Relaxed structures from a DFT study of an adlayer of Cp on Al-terminated NiAl(100)

They can include metastable forms and reference structures, such as a clean host or a free molecule. Learned potentials proposed many of the starting structures, and made any amorphous part.

A slab (Al72C5H5Ni54), relaxed in rev-vdW-DF2 with the first 72 atoms held:
136
Lattice="12.2214 0 0 0 12.2214 0 0 0 27.5" pbc="T T F"
Al 2.037 0 6
Al 6.111 0 6
Al 10.184 0 6
Al 0 2.037 6
Al 4.074 2.037 6
Al 8.148 2.037 6
Al 2.037 4.074 6
Al 6.111 4.074 6
Al 10.184 4.074 6
Al 0 6.111 6
Al 4.074 6.111 6
Al 8.148 6.111 6
Al 2.037 8.148 6
Al 6.111 8.148 6
Al 10.184 8.148 6
Al 0 10.184 6
Al 4.074 10.184 6
Al 8.148 10.184 6
Ni 0 0 7.44
Ni 4.074 0 7.44
Ni 8.148 0 7.44
Ni 2.037 2.037 7.44
Ni 6.111 2.037 7.44
Ni 10.184 2.037 7.44
Ni 0 4.074 7.44
Ni 4.074 4.074 7.44
Ni 8.148 4.074 7.44
Ni 2.037 6.111 7.44
Ni 6.111 6.111 7.44
Ni 10.184 6.111 7.44
Ni 0 8.148 7.44
Ni 4.074 8.148 7.44
Ni 8.148 8.148 7.44
Ni 2.037 10.184 7.44
Ni 6.111 10.184 7.44
Ni 10.184 10.184 7.44
Al 2.037 0 8.881
Al 6.111 0 8.881
Al 10.184 0 8.881
Al 0 2.037 8.881
Al 4.074 2.037 8.881
Al 8.148 2.037 8.881
Al 2.037 4.074 8.881
Al 6.111 4.074 8.881
Al 10.184 4.074 8.881
Al 0 6.111 8.881
Al 4.074 6.111 8.881
Al 8.148 6.111 8.881
Al 2.037 8.148 8.881
Al 6.111 8.148 8.881
Al 10.184 8.148 8.881
Al 0 10.184 8.881
Al 4.074 10.184 8.881
Al 8.148 10.184 8.881
Ni 0 0 10.321
Ni 4.074 0 10.321
Ni 8.148 0 10.321
Ni 2.037 2.037 10.321
Ni 6.111 2.037 10.321
Ni 10.184 2.037 10.321
Ni 0 4.074 10.321
Ni 4.074 4.074 10.321
Ni 8.148 4.074 10.321
Ni 2.037 6.111 10.321
Ni 6.111 6.111 10.321
Ni 10.184 6.111 10.321
Ni 0 8.148 10.321
Ni 4.074 8.148 10.321
Ni 8.148 8.148 10.321
Ni 2.037 10.184 10.321
Ni 6.111 10.184 10.321
Ni 10.184 10.184 10.321
Al 10.18 0.001 11.754
Al 4.071 2.038 11.789
Al 8.151 2.037 11.751
Al 12.22 2.037 11.756
Al 2.041 4.078 11.78
Al 6.103 4.079 11.777
Al 10.181 4.072 11.754
Al 0.004 6.118 11.78
Al 4.073 6.098 11.78
Al 8.145 6.117 11.782
Al 2.029 8.147 11.784
Al 6.133 8.148 11.766
Al 10.19 8.148 11.791
Al 0.003 10.177 11.78
Al 4.073 10.2 11.778
Al 8.144 10.178 11.783
Al 2.04 12.219 11.779
Al 6.103 12.216 11.778
Ni 8.167 0.028 13.194
Ni 12.183 0.022 13.187
Ni 6.128 2.038 13.215
Ni 8.167 4.045 13.192
Ni 12.185 4.05 13.188
Ni 10.187 6.096 13.245
Ni 4.093 8.151 13.17
Ni 10.186 10.199 13.243
Ni 2.027 2.038 13.253
Ni 10.178 2.037 13.26
Ni 4.07 4.081 13.317
Ni 2.061 6.144 13.259
Ni 6.086 6.126 13.269
Ni 0.021 8.148 13.319
Ni 8.167 8.147 13.321
Ni 2.056 10.153 13.255
Ni 6.083 10.168 13.274
Ni 4.068 12.22 13.314
Al 6.148 0.011 14.612
Al 10.18 0 14.623
Al 4.084 2.038 14.639
Al 8.139 2.037 14.622
Al 12.215 2.037 14.617
Al 1.982 4.086 14.604
Al 6.151 4.066 14.614
Al 10.18 4.073 14.623
Al 0.011 6.064 14.615
Al 8.143 6.063 14.612
Al 6.107 8.146 14.628
Al 10.204 8.148 14.643
Al 0.01 10.231 14.616
Al 8.143 10.231 14.612
Al 1.979 12.211 14.601
Al 4.064 6.112 14.692
Al 2.041 8.148 14.734
Al 4.058 10.187 14.684
C 3 8.152 16.532
C 3.979 6.924 16.575
C 3.931 9.412 16.59
C 5.311 7.51 16.88
C 5.27 8.887 16.913
H 6.184 6.919 17.168
H 6.118 9.519 17.191
H 3.689 6.14 17.294
H 3.597 10.213 17.267
H 2.317 8.135 17.398

A slab (Al72C5H5Ni54), relaxed in rev-vdW-DF2 with the first 72 atoms held:
136
Lattice="12.2214 0 0 0 12.2214 0 0 0 27.5" pbc="T T F"
Al 2.037 0 6
Al 6.111 0 6
Al 10.184 0 6
Al 0 2.037 6
Al 4.074 2.037 6
Al 8.148 2.037 6
Al 2.037 4.074 6
Al 6.111 4.074 6
Al 10.184 4.074 6
Al 0 6.111 6
Al 4.074 6.111 6
Al 8.148 6.111 6
Al 2.037 8.148 6
Al 6.111 8.148 6
Al 10.184 8.148 6
Al 0 10.184 6
Al 4.074 10.184 6
Al 8.148 10.184 6
Ni 0 0 7.44
Ni 4.074 0 7.44
Ni 8.148 0 7.44
Ni 2.037 2.037 7.44
Ni 6.111 2.037 7.44
Ni 10.184 2.037 7.44
Ni 0 4.074 7.44
Ni 4.074 4.074 7.44
Ni 8.148 4.074 7.44
Ni 2.037 6.111 7.44
Ni 6.111 6.111 7.44
Ni 10.184 6.111 7.44
Ni 0 8.148 7.44
Ni 4.074 8.148 7.44
Ni 8.148 8.148 7.44
Ni 2.037 10.184 7.44
Ni 6.111 10.184 7.44
Ni 10.184 10.184 7.44
Al 2.037 0 8.881
Al 6.111 0 8.881
Al 10.184 0 8.881
Al 0 2.037 8.881
Al 4.074 2.037 8.881
Al 8.148 2.037 8.881
Al 2.037 4.074 8.881
Al 6.111 4.074 8.881
Al 10.184 4.074 8.881
Al 0 6.111 8.881
Al 4.074 6.111 8.881
Al 8.148 6.111 8.881
Al 2.037 8.148 8.881
Al 6.111 8.148 8.881
Al 10.184 8.148 8.881
Al 0 10.184 8.881
Al 4.074 10.184 8.881
Al 8.148 10.184 8.881
Ni 0 0 10.321
Ni 4.074 0 10.321
Ni 8.148 0 10.321
Ni 2.037 2.037 10.321
Ni 6.111 2.037 10.321
Ni 10.184 2.037 10.321
Ni 0 4.074 10.321
Ni 4.074 4.074 10.321
Ni 8.148 4.074 10.321
Ni 2.037 6.111 10.321
Ni 6.111 6.111 10.321
Ni 10.184 6.111 10.321
Ni 0 8.148 10.321
Ni 4.074 8.148 10.321
Ni 8.148 8.148 10.321
Ni 2.037 10.184 10.321
Ni 6.111 10.184 10.321
Ni 10.184 10.184 10.321
Al 6.111 0.008 11.784
Al 0 2.039 11.756
Al 4.082 2.034 11.78
Al 8.14 2.033 11.78
Al 2.035 4.078 11.754
Al 6.111 4.068 11.791
Al 10.186 4.078 11.754
Al 0 6.107 11.752
Al 4.08 6.114 11.782
Al 8.141 6.114 11.782
Al 6.111 8.125 11.766
Al 2.042 8.155 11.778
Al 10.179 8.155 11.777
Al -0.001 10.188 11.789
Al 4.059 10.185 11.779
Al 8.161 10.185 11.78
Al 2.04 12.218 11.779
Al 10.181 12.218 11.78
Ni 2.014 2.075 13.187
Ni 10.208 2.074 13.187
Ni 4.059 4.072 13.244
Ni 8.162 4.072 13.245
Ni 2.009 6.091 13.193
Ni 10.213 6.091 13.193
Ni -0.001 8.13 13.215
Ni 6.109 10.166 13.17
Ni -0.001 0.01 13.253
Ni 6.111 2.016 13.319
Ni 0 4.081 13.26
Ni 6.111 6.092 13.321
Ni 4.09 8.174 13.273
Ni 8.132 8.173 13.27
Ni 2.04 10.19 13.315
Ni 10.179 10.189 13.316
Ni 4.106 12.201 13.256
Ni 8.115 12.199 13.258
Al 2.048 0.057 14.602
Al 10.173 0.056 14.603
Al 0 2.043 14.617
Al 4.027 2.027 14.616
Al 8.194 2.026 14.615
Al 2.037 4.079 14.623
Al 6.111 4.054 14.643
Al 10.185 4.078 14.623
Al 0 6.12 14.622
Al 4.027 6.115 14.612
Al 8.195 6.115 14.612
Al 2.027 8.109 14.613
Al 10.193 8.108 14.614
Al 6.112 8.152 14.628
Al -0.001 10.174 14.639
Al 4.072 10.2 14.686
Al 8.147 10.196 14.691
Al 6.111 12.218 14.734
C 6.109 11.26 16.533
C 4.856 10.317 16.587
C 7.345 10.292 16.579
C 5.395 8.98 16.906
C 6.773 8.959 16.889
H 4.773 8.125 17.186
H 7.374 8.091 17.175
H 4.059 10.641 17.274
H 8.133 10.592 17.287
H 6.119 11.943 17.398

A slab (Al72C10H10Ni54), relaxed in rev-vdW-DF2 with the first 72 atoms held:
146
Lattice="12.2214 0 0 0 12.2214 0 0 0 27.5" pbc="T T F"
Al 2.037 0 6
Al 6.111 0 6
Al 10.184 0 6
Al 0 2.037 6
Al 4.074 2.037 6
Al 8.148 2.037 6
Al 2.037 4.074 6
Al 6.111 4.074 6
Al 10.184 4.074 6
Al 0 6.111 6
Al 4.074 6.111 6
Al 8.148 6.111 6
Al 2.037 8.148 6
Al 6.111 8.148 6
Al 10.184 8.148 6
Al 0 10.184 6
Al 4.074 10.184 6
Al 8.148 10.184 6
Ni 0 0 7.44
Ni 4.074 0 7.44
Ni 8.148 0 7.44
Ni 2.037 2.037 7.44
Ni 6.111 2.037 7.44
Ni 10.184 2.037 7.44
Ni 0 4.074 7.44
Ni 4.074 4.074 7.44
Ni 8.148 4.074 7.44
Ni 2.037 6.111 7.44
Ni 6.111 6.111 7.44
Ni 10.184 6.111 7.44
Ni 0 8.148 7.44
Ni 4.074 8.148 7.44
Ni 8.148 8.148 7.44
Ni 2.037 10.184 7.44
Ni 6.111 10.184 7.44
Ni 10.184 10.184 7.44
Al 2.037 0 8.881
Al 6.111 0 8.881
Al 10.184 0 8.881
Al 0 2.037 8.881
Al 4.074 2.037 8.881
Al 8.148 2.037 8.881
Al 2.037 4.074 8.881
Al 6.111 4.074 8.881
Al 10.184 4.074 8.881
Al 0 6.111 8.881
Al 4.074 6.111 8.881
Al 8.148 6.111 8.881
Al 2.037 8.148 8.881
Al 6.111 8.148 8.881
Al 10.184 8.148 8.881
Al 0 10.184 8.881
Al 4.074 10.184 8.881
Al 8.148 10.184 8.881
Ni 0 0 10.321
Ni 4.074 0 10.321
Ni 8.148 0 10.321
Ni 2.037 2.037 10.321
Ni 6.111 2.037 10.321
Ni 10.184 2.037 10.321
Ni 0 4.074 10.321
Ni 4.074 4.074 10.321
Ni 8.148 4.074 10.321
Ni 2.037 6.111 10.321
Ni 6.111 6.111 10.321
Ni 10.184 6.111 10.321
Ni 0 8.148 10.321
Ni 4.074 8.148 10.321
Ni 8.148 8.148 10.321
Ni 2.037 10.184 10.321
Ni 6.111 10.184 10.321
Ni 10.184 10.184 10.321
Al 2.043 0.013 11.76
Al 6.105 0.013 11.758
Al 0.002 2.035 11.776
Al 4.079 2.026 11.758
Al 8.149 2.04 11.774
Al 2.02 4.077 11.759
Al 6.117 4.076 11.78
Al 10.179 4.054 11.782
Al 0.007 6.109 11.78
Al 4.068 6.13 11.782
Al 8.131 6.107 11.759
Al 2.038 8.145 11.773
Al 6.113 8.149 11.776
Al 10.19 8.159 11.758
Al 4.079 10.188 11.764
Al 8.154 10.171 11.76
Al 12.216 10.172 11.758
Al 10.19 12.217 11.764
Ni 2.055 10.209 13.148
Ni 8.165 12.197 13.149
Ni 2.1 2.043 13.237
Ni 6.075 2.056 13.229
Ni 4.057 4.072 13.158
Ni 10.168 6.112 13.159
Ni 8.211 8.141 13.237
Ni 12.186 8.129 13.229
Ni 6.096 10.22 13.188
Ni 12.207 12.186 13.188
Ni 4.084 0.014 13.296
Ni 10.184 2.019 13.303
Ni 8.15 4.071 13.288
Ni 12.192 4.091 13.261
Ni 2.039 6.114 13.287
Ni 6.081 6.094 13.261
Ni 4.074 8.166 13.302
Ni 10.194 10.17 13.296
Al 6.168 0.008 14.595
Al 0.048 2.001 14.567
Al 8.11 1.983 14.592
Al 2.025 4.063 14.595
Al 8.136 6.122 14.595
Al 1.999 8.202 14.591
Al 6.159 8.184 14.567
Al 0.057 10.177 14.595
Al 4.066 10.204 14.629
Al 8.117 10.198 14.599
Al 2.007 12.208 14.599
Al 10.177 12.202 14.629
Al 4.093 2.041 14.674
Al 6.112 4.068 14.704
Al 10.187 4.065 14.681
Al 0.002 6.117 14.704
Al 4.076 6.12 14.681
Al 10.203 8.143 14.674
C 5.153 4.073 16.514
C 11.265 6.112 16.514
C 4.217 2.817 16.577
C 10.294 4.878 16.562
C 4.18 5.306 16.56
C 10.326 7.367 16.576
C 2.878 3.35 16.892
C 2.846 4.727 16.863
C 8.96 5.454 16.866
C 8.988 6.831 16.891
H 8.088 4.856 17.145
H 1.972 5.324 17.142
H 2.025 2.723 17.165
H 8.134 7.456 17.165
H 4.547 2.02 17.262
H 10.589 4.094 17.278
H 4.473 6.09 17.279
H 10.654 8.162 17.263
H 5.83 4.084 17.387
H 11.942 6.104 17.387

A slab (Al72C10H10Ni54), relaxed in rev-vdW-DF2 with the first 72 atoms held:
146
Lattice="12.2214 0 0 0 12.2214 0 0 0 27.5" pbc="T T F"
Al 2.037 0 6
Al 6.111 0 6
Al 10.184 0 6
Al 0 2.037 6
Al 4.074 2.037 6
Al 8.148 2.037 6
Al 2.037 4.074 6
Al 6.111 4.074 6
Al 10.184 4.074 6
Al 0 6.111 6
Al 4.074 6.111 6
Al 8.148 6.111 6
Al 2.037 8.148 6
Al 6.111 8.148 6
Al 10.184 8.148 6
Al 0 10.184 6
Al 4.074 10.184 6
Al 8.148 10.184 6
Ni 0 0 7.44
Ni 4.074 0 7.44
Ni 8.148 0 7.44
Ni 2.037 2.037 7.44
Ni 6.111 2.037 7.44
Ni 10.184 2.037 7.44
Ni 0 4.074 7.44
Ni 4.074 4.074 7.44
Ni 8.148 4.074 7.44
Ni 2.037 6.111 7.44
Ni 6.111 6.111 7.44
Ni 10.184 6.111 7.44
Ni 0 8.148 7.44
Ni 4.074 8.148 7.44
Ni 8.148 8.148 7.44
Ni 2.037 10.184 7.44
Ni 6.111 10.184 7.44
Ni 10.184 10.184 7.44
Al 2.037 0 8.881
Al 6.111 0 8.881
Al 10.184 0 8.881
Al 0 2.037 8.881
Al 4.074 2.037 8.881
Al 8.148 2.037 8.881
Al 2.037 4.074 8.881
Al 6.111 4.074 8.881
Al 10.184 4.074 8.881
Al 0 6.111 8.881
Al 4.074 6.111 8.881
Al 8.148 6.111 8.881
Al 2.037 8.148 8.881
Al 6.111 8.148 8.881
Al 10.184 8.148 8.881
Al 0 10.184 8.881
Al 4.074 10.184 8.881
Al 8.148 10.184 8.881
Ni 0 0 10.321
Ni 4.074 0 10.321
Ni 8.148 0 10.321
Ni 2.037 2.037 10.321
Ni 6.111 2.037 10.321
Ni 10.184 2.037 10.321
Ni 0 4.074 10.321
Ni 4.074 4.074 10.321
Ni 8.148 4.074 10.321
Ni 2.037 6.111 10.321
Ni 6.111 6.111 10.321
Ni 10.184 6.111 10.321
Ni 0 8.148 10.321
Ni 4.074 8.148 10.321
Ni 8.148 8.148 10.321
Ni 2.037 10.184 10.321
Ni 6.111 10.184 10.321
Ni 10.184 10.184 10.321
Al 2.033 0.017 11.758
Al 10.187 -0.001 11.774
Al 0.002 2.03 11.78
Al 4.076 2.035 11.776
Al 8.16 2.042 11.758
Al 2.057 4.079 11.781
Al 6.115 4.068 11.764
Al 10.174 4.069 11.758
Al 0.003 6.127 11.758
Al 4.071 6.11 11.774
Al 8.161 6.104 11.76
Al 2.035 8.141 11.78
Al 10.182 8.145 11.776
Al 6.098 8.153 11.758
Al 4.085 10.18 11.758
Al 8.143 10.179 11.764
Al 12.201 10.19 11.781
Al 6.097 12.215 11.76
Ni 6.136 6.093 13.149
Ni 8.122 12.204 13.149
Ni 6.147 2.051 13.187
Ni 10.204 2.072 13.229
Ni -0.001 4.09 13.158
Ni 10.191 6.047 13.236
Ni 4.054 8.184 13.229
Ni 8.111 8.162 13.187
Ni 2.038 10.201 13.158
Ni 4.067 12.159 13.236
Ni 2.021 2.066 13.26
Ni 4.093 4.074 13.302
Ni 8.163 4.064 13.296
Ni 2.04 6.108 13.287
Ni 0.016 8.176 13.259
Ni 6.095 10.175 13.296
Ni 10.165 10.184 13.303
Ni 12.218 12.218 13.288
Al 2.047 0.012 14.595
Al 6.123 0.031 14.599
Al 10.13 0.037 14.591
Al 4.11 1.988 14.567
Al 8.155 1.98 14.596
Al 6.131 4.082 14.629
Al 4.129 6.149 14.591
Al 8.134 6.141 14.599
Al 12.211 6.122 14.594
Al 6.102 8.091 14.596
Al 10.148 8.099 14.566
Al 8.127 10.192 14.629
Al 12.216 2.036 14.704
Al 2.047 4.071 14.679
Al 10.19 4.056 14.675
Al 2.043 8.146 14.704
Al 4.068 10.168 14.676
Al 12.211 10.18 14.678
C 0.001 2.995 16.514
C 2.037 9.105 16.513
C 10.969 3.937 16.576
C 1.238 3.963 16.562
C 0.795 10.065 16.563
C 3.285 10.054 16.574
C 0.665 5.298 16.866
C 11.509 5.274 16.889
C 1.359 11.402 16.87
C 2.736 11.389 16.887
H 0.752 0.048 17.145
H 1.266 6.169 17.143
H 3.353 0.028 17.162
H 10.887 6.131 17.163
H 10.174 3.612 17.265
H 2.023 3.666 17.276
H 4.078 9.734 17.268
H 0.009 9.762 17.273
H 0.008 2.318 17.387
H 2.035 8.427 17.385

A slab (Al72C10H10Ni54), relaxed in rev-vdW-DF2 with the first 72 atoms held:
146
Lattice="12.2214 0 0 0 12.2214 0 0 0 27.5" pbc="T T F"
Al 2.037 0 6
Al 6.111 0 6
Al 10.184 0 6
Al 0 2.037 6
Al 4.074 2.037 6
Al 8.148 2.037 6
Al 2.037 4.074 6
Al 6.111 4.074 6
Al 10.184 4.074 6
Al 0 6.111 6
Al 4.074 6.111 6
Al 8.148 6.111 6
Al 2.037 8.148 6
Al 6.111 8.148 6
Al 10.184 8.148 6
Al 0 10.184 6
Al 4.074 10.184 6
Al 8.148 10.184 6
Ni 0 0 7.44
Ni 4.074 0 7.44
Ni 8.148 0 7.44
Ni 2.037 2.037 7.44
Ni 6.111 2.037 7.44
Ni 10.184 2.037 7.44
Ni 0 4.074 7.44
Ni 4.074 4.074 7.44
Ni 8.148 4.074 7.44
Ni 2.037 6.111 7.44
Ni 6.111 6.111 7.44
Ni 10.184 6.111 7.44
Ni 0 8.148 7.44
Ni 4.074 8.148 7.44
Ni 8.148 8.148 7.44
Ni 2.037 10.184 7.44
Ni 6.111 10.184 7.44
Ni 10.184 10.184 7.44
Al 2.037 0 8.881
Al 6.111 0 8.881
Al 10.184 0 8.881
Al 0 2.037 8.881
Al 4.074 2.037 8.881
Al 8.148 2.037 8.881
Al 2.037 4.074 8.881
Al 6.111 4.074 8.881
Al 10.184 4.074 8.881
Al 0 6.111 8.881
Al 4.074 6.111 8.881
Al 8.148 6.111 8.881
Al 2.037 8.148 8.881
Al 6.111 8.148 8.881
Al 10.184 8.148 8.881
Al 0 10.184 8.881
Al 4.074 10.184 8.881
Al 8.148 10.184 8.881
Ni 0 0 10.321
Ni 4.074 0 10.321
Ni 8.148 0 10.321
Ni 2.037 2.037 10.321
Ni 6.111 2.037 10.321
Ni 10.184 2.037 10.321
Ni 0 4.074 10.321
Ni 4.074 4.074 10.321
Ni 8.148 4.074 10.321
Ni 2.037 6.111 10.321
Ni 6.111 6.111 10.321
Ni 10.184 6.111 10.321
Ni 0 8.148 10.321
Ni 4.074 8.148 10.321
Ni 8.148 8.148 10.321
Ni 2.037 10.184 10.321
Ni 6.111 10.184 10.321
Ni 10.184 10.184 10.321
Al 6.125 4.074 11.746
Al 2.037 0.012 11.772
Al 6.112 0.001 11.775
Al 4.068 2.027 11.771
Al 8.132 2.042 11.762
Al 12.215 2.036 11.772
Al 2.019 4.074 11.786
Al 10.181 4.074 11.766
Al 4.069 6.121 11.771
Al 8.131 6.105 11.762
Al 12.215 6.112 11.772
Al 2.037 8.136 11.772
Al 6.112 8.146 11.775
Al 10.195 8.155 11.76
Al 4.101 10.184 11.763
Al 8.159 10.184 11.763
Al 12.215 10.184 11.765
Al 10.195 12.214 11.76
Ni 10.143 2.049 13.175
Ni 6.091 2.076 13.237
Ni 4.087 4.074 13.154
Ni 6.09 6.07 13.24
Ni 10.143 6.099 13.175
Ni 0.005 8.2 13.227
Ni 8.179 8.162 13.176
Ni 2.058 10.184 13.154
Ni 0.006 12.169 13.228
Ni 8.179 12.206 13.176
Ni 2.033 2.053 13.262
Ni 8.138 4.074 13.298
Ni 12.21 4.074 13.3
Ni 2.033 6.095 13.262
Ni 4.064 8.152 13.275
Ni 6.153 10.184 13.282
Ni 10.207 10.184 13.301
Ni 4.065 12.218 13.274
Al 6.152 0.028 14.584
Al 10.189 0.042 14.605
Al 8.14 1.994 14.607
Al 12.174 1.995 14.571
Al 6.089 4.072 14.615
Al 10.171 4.074 14.626
Al 8.14 6.153 14.606
Al 12.174 6.153 14.571
Al 6.152 8.12 14.584
Al 10.189 8.106 14.605
Al 4.084 10.185 14.605
Al 8.177 10.185 14.632
Al 2.012 0.006 14.653
Al 4.061 2.039 14.655
Al 2.02 4.074 14.716
Al 4.06 6.109 14.656
Al 2.011 8.141 14.653
Al 0.005 10.185 14.72
C 2.981 4.074 16.512
C 0.965 10.184 16.517
C 3.939 2.832 16.56
C 3.934 5.319 16.563
C 1.919 8.94 16.557
C 1.921 11.427 16.556
C 5.272 3.388 16.88
C 5.268 4.767 16.885
C 3.254 9.494 16.872
C 3.256 10.872 16.87
H 4.12 8.884 17.147
H 4.122 11.48 17.145
H 6.137 2.779 17.154
H 6.132 5.378 17.16
H 1.609 0.001 17.252
H 3.622 2.037 17.254
H 3.614 6.114 17.256
H 1.605 8.145 17.252
H 2.3 4.072 17.38
H 0.287 10.185 17.387

A slab (Al72C15H15Ni54), relaxed in rev-vdW-DF2 with the first 72 atoms held:
156
Lattice="12.2214 0 0 0 12.2214 0 0 0 27.5" pbc="T T F"
Al 2.037 0 6
Al 6.111 0 6
Al 10.184 0 6
Al 0 2.037 6
Al 4.074 2.037 6
Al 8.148 2.037 6
Al 2.037 4.074 6
Al 6.111 4.074 6
Al 10.184 4.074 6
Al 0 6.111 6
Al 4.074 6.111 6
Al 8.148 6.111 6
Al 2.037 8.148 6
Al 6.111 8.148 6
Al 10.184 8.148 6
Al 0 10.184 6
Al 4.074 10.184 6
Al 8.148 10.184 6
Ni 0 0 7.44
Ni 4.074 0 7.44
Ni 8.148 0 7.44
Ni 2.037 2.037 7.44
Ni 6.111 2.037 7.44
Ni 10.184 2.037 7.44
Ni 0 4.074 7.44
Ni 4.074 4.074 7.44
Ni 8.148 4.074 7.44
Ni 2.037 6.111 7.44
Ni 6.111 6.111 7.44
Ni 10.184 6.111 7.44
Ni 0 8.148 7.44
Ni 4.074 8.148 7.44
Ni 8.148 8.148 7.44
Ni 2.037 10.184 7.44
Ni 6.111 10.184 7.44
Ni 10.184 10.184 7.44
Al 2.037 0 8.881
Al 6.111 0 8.881
Al 10.184 0 8.881
Al 0 2.037 8.881
Al 4.074 2.037 8.881
Al 8.148 2.037 8.881
Al 2.037 4.074 8.881
Al 6.111 4.074 8.881
Al 10.184 4.074 8.881
Al 0 6.111 8.881
Al 4.074 6.111 8.881
Al 8.148 6.111 8.881
Al 2.037 8.148 8.881
Al 6.111 8.148 8.881
Al 10.184 8.148 8.881
Al 0 10.184 8.881
Al 4.074 10.184 8.881
Al 8.148 10.184 8.881
Ni 0 0 10.321
Ni 4.074 0 10.321
Ni 8.148 0 10.321
Ni 2.037 2.037 10.321
Ni 6.111 2.037 10.321
Ni 10.184 2.037 10.321
Ni 0 4.074 10.321
Ni 4.074 4.074 10.321
Ni 8.148 4.074 10.321
Ni 2.037 6.111 10.321
Ni 6.111 6.111 10.321
Ni 10.184 6.111 10.321
Ni 0 8.148 10.321
Ni 4.074 8.148 10.321
Ni 8.148 8.148 10.321
Ni 2.037 10.184 10.321
Ni 6.111 10.184 10.321
Ni 10.184 10.184 10.321
Al 4.073 6.125 11.745
Al 6.096 12.218 11.745
Al 2.026 0.019 11.754
Al 4.074 2.034 11.771
Al 8.144 2.046 11.756
Al 12.216 2.038 11.769
Al 2.032 4.084 11.759
Al 6.127 4.065 11.752
Al 10.188 4.059 11.762
Al 0.006 6.118 11.756
Al 8.14 6.109 11.764
Al 2.043 8.141 11.761
Al 6.114 8.139 11.77
Al 10.196 8.148 11.752
Al 4.087 10.182 11.772
Al 8.152 10.171 11.758
Al 12.211 10.186 11.753
Al 10.188 12.218 11.763
Ni 4.077 4.097 13.142
Ni 10.172 6.083 13.141
Ni 2.032 10.199 13.149
Ni 8.137 12.207 13.133
Ni 6.118 2.046 13.21
Ni 10.138 2.014 13.205
Ni 2.054 2.08 13.239
Ni 0.035 4.108 13.228
Ni 6.103 6.046 13.21
Ni 0.049 8.178 13.191
Ni 4.038 8.155 13.237
Ni 8.186 8.166 13.228
Ni 10.187 10.189 13.248
Ni 12.194 12.177 13.25
Ni 8.156 4.064 13.297
Ni 2.043 6.115 13.272
Ni 6.137 10.186 13.263
Ni 4.046 12.213 13.265
Al 12.188 2.041 14.54
Al 6.123 8.097 14.543
Al 2.004 0.02 14.577
Al 6.123 0.019 14.556
Al 8.15 2.01 14.64
Al 6.106 4.049 14.638
Al 10.226 4.072 14.596
Al 4.094 6.115 14.581
Al 8.168 6.131 14.601
Al 12.18 6.149 14.579
Al 10.233 8.1 14.553
Al 4.082 10.165 14.649
Al 8.174 10.175 14.65
Al 12.212 10.155 14.647
Al 10.172 0.01 14.679
Al 4.083 2.049 14.664
Al 2.038 4.08 14.663
Al 2.026 8.146 14.692
C 8.233 1.208 16.529
C 4.079 2.983 16.491
C 2.856 3.97 16.54
C 2.031 9.105 16.5
C 3.267 10.075 16.539
C 9.231 12.215 16.498
C 5.346 3.909 16.555
C 0.778 10.046 16.557
C 8.321 10.944 16.565
C 6.901 0.597 16.81
C 3.451 5.3 16.839
C 2.692 11.411 16.846
C 4.828 5.25 16.874
C 1.315 11.383 16.874
C 6.976 11.443 16.874
H 0.692 0.018 17.147
H 3.289 0.065 17.121
H 6.014 1.171 17.091
H 5.466 6.096 17.143
H 2.865 6.18 17.12
H 6.134 10.795 17.135
H 6.147 3.577 17.233
H 12.203 9.719 17.244
H 8.669 10.138 17.229
H 8.501 1.99 17.259
H 2.075 3.687 17.265
H 4.041 9.772 17.264
H 9.914 0.029 17.365
H 4.053 2.311 17.368
H 2.041 8.434 17.377
